Silver substituting for palladium (site 2 of 3) in IrPd<sub>5</sub> (P-6m2) (1 in 45) was studied in PBEsol, where its DOS near E<sub>F</sub> (about ±0.4 eV) equals 1.694 states/eV per atom. Within HSE06, a neutral ruthenium antisite on the silicon site in Hf<sub>2</sub>RuSi<sub>2</sub> (P4/mbm) (30-atom cell) is found to have a DOS near E<sub>F</sub> (about ±0.4 eV) of 0.303 states/eV per atom. Tungsten substituting for germanium in hexagonal Mn<sub>3</sub>Ge (1 in 6) was studied in HSE06, where its DOS near E<sub>F</sub> (about ±0.4 eV) equals 0.461 states/eV per atom, its spin polarization ratio near the Fermi energy equals -38.90 %, its net spin magnetic moment per cell equals 66.56 μB and its highest spin moment of any atom equals 3.906 μB. Within r2SCAN, Hf<sub>5</sub>NbRu<sub>6</sub> (Immm) is found to have a DOS near E<sub>F</sub> (about ±0.4 eV) of 0.491 states/eV per atom.